[r2SCAN] Bi1 In1 Sn1 in F-43m, #216: lowest optical phonon at the zone centre (negative if imaginary) = 65.35 cm⁻¹
[r2SCAN] La2SH4 in R-3m: lowest optical phonon at the zone centre (negative if imaginary) = 84.21 cm⁻¹, mean electronic relative permittivity = 6.283, long-wavelength refractive index (mean over directions) = 2.506, birefringence (extraordinary less ordinary index) = -0.097
[rev-vdW-DF2] TiAuIn2 in P4/mmm: lowest optical phonon at the zone centre (negative if imaginary) = 44.50 cm⁻¹
[LDA] tetragonal CHN, under 3 GPa: lowest optical phonon at the zone centre (negative if imaginary) = 318.8 cm⁻¹
[PET-OMat-S (machine-learned potential)] CaAgLaGa in F-43m: lowest optical phonon at the zone centre (negative if imaginary) = 74.38 cm⁻¹
[PBEsol] Ba4 O1 S3 in C2/m, #12, fixed Ra4S3O cell: lowest optical phonon at the zone centre (negative if imaginary) = -111.9 cm⁻¹, mean electronic relative permittivity = 4.934, long-wavelength refractive index (mean over directions) = 2.221
[r2SCAN] Ag1 La2 Na1 Te4 in P2/m, #10: lowest optical phonon at the zone centre (negative if imaginary) = -30.87 cm⁻¹
[r2SCAN] Al1 La3 S6 in P3m1, #156: lowest optical phonon at the zone centre (negative if imaginary) = -96.96 cm⁻¹, mean electronic relative permittivity = 7.370, long-wavelength refractive index (mean over directions) = 2.715
[PBEsol] I1 La1 Na2 O6 in R-3, #148, (11-20) plane strained biaxially by +2%: lowest optical phonon at the zone centre (negative if imaginary) = 62.20 cm⁻¹, mean electronic relative permittivity = 3.735, long-wavelength refractive index (mean over directions) = 1.933
[PBEsol] Ag2 Cu1 Rb1 S2 in I4/mmm, #139: lowest optical phonon at the zone centre (negative if imaginary) = -55.27 cm⁻¹
[LDA+SOC] Br6 Fr2 K1 Y1 in Fm-3m, #225: lowest optical phonon at the zone centre (negative if imaginary) = -29.88 cm⁻¹
[HSE06] Mo1 Nb1 Si4 in P4/mmm, #123: lowest optical phonon at the zone centre (negative if imaginary) = 192.3 cm⁻¹
[PET-OMat-S (machine-learned potential)] Ca3 Fe2 O9 Pb1 in P-3m1, #164 (remark: doubtful: it relaxed to a cell whose proportions differ from the given one's by over 8%): lowest optical phonon at the zone centre (negative if imaginary) = -197.3 cm⁻¹
[r2SCAN] Mg1 Nb2 Ni3 in P4/mmm, #123, (001) plane strained biaxially by -0.8%: lowest optical phonon at the zone centre (negative if imaginary) = 97.99 cm⁻¹
[PET-OMat-S (machine-learned potential)] C2 Cs1 S6 Sc1 in R-3, #148: lowest optical phonon at the zone centre (negative if imaginary) = 19.79 cm⁻¹
[r2SCAN] B2NP in Pmn21, -0.75% uniaxial strain along [010]: lowest optical phonon at the zone centre (negative if imaginary) = 239.6 cm⁻¹, mean lattice thermal conductivity at 300 K = 53.94 W/(m K), mean lattice thermal conductivity at 300 K with a single isotope of each element = 56.71 W/(m K)
[MACE-MPA-0 (machine-learned potential)] Al2 Co3 Cu1 in P4mm, #99, (001) plane strained biaxially by +1.5%: lowest optical phonon at the zone centre (negative if imaginary) = 120.3 cm⁻¹
[PBEsol] Ag1 Al1 F6 Tl2 in Fm-3m, #225: lowest optical phonon at the zone centre (negative if imaginary) = -27.29 cm⁻¹
[rVV10] S5 Sn4 Te3 in P3m1, #156: lowest optical phonon at the zone centre (negative if imaginary) = 12.17 cm⁻¹
[r2SCAN] N3 Sc2 Zr1 in I4/mmm, #139: lowest optical phonon at the zone centre (negative if imaginary) = 206.7 cm⁻¹
[r2SCAN] Bi2 O6 W1 in Aea2, #41, under 6 GPa: lowest optical phonon at the zone centre (negative if imaginary) = -101.0 cm⁻¹, mean electronic relative permittivity = 6.006, long-wavelength refractive index (mean over directions) = 2.451
[PBEsol] Ag1 Au2 Zn1 in Fm-3m, #225, under 16 GPa: lowest optical phonon at the zone centre (negative if imaginary) = 117.2 cm⁻¹
[LDA] D03 Fe3Ga, under 2 GPa: lowest optical phonon at the zone centre (negative if imaginary) = 215.5 cm⁻¹
[PBEsol] H1 Mg1 P1 Ra1 in P3m1, #156, (0001) plane strained biaxially by +0.5%: lowest optical phonon at the zone centre (negative if imaginary) = 124.7 cm⁻¹, mean electronic relative permittivity = 7.994, long-wavelength refractive index (mean over directions) = 2.827, birefringence (extraordinary less ordinary index) = -0.086